At the GGA-PBE level, TiRuO₄ (Cmmm) (ε_biax = +1.5% in the (100) plane) shows an atomic volume of 11.1 Å3/atom. According to PET-OMAD-S (machine-learned potential), TiB (Pnma) (+1.6% biaxial strain in the (001) plane) has an energy difference ΔE with respect to the unstrained lattice of 7.543 meV/atom and a mean in-plane normal stress in the tension-positive convention of 7.068 GPa.